Computed values

aluminum orthoborate [C2/c] (element: O, temperature: 1200, vacancies: 2) was studied in PET-MAD, by classical dynamics (remark: an upper limit), where its log₁₀ D*(O) (value or upper bound, 1200 K, 2% O vacancies, uMLIP MD) equals -8.20 cm²/s and its log₁₀ σ_O (ionic, 1200 K, 2% of O sites vacant, universal-potential MD, value or upper limit) equals -2.54 S/cm.